Simulation summary

formula, space group, method, "energy of mixing ΔE_mix (reference states: CsPbInCl₆ and CsPbInBr₆, both in space group P312) [meV per atom]"
CsPbInBrCl5, P1, r2SCAN, -0.980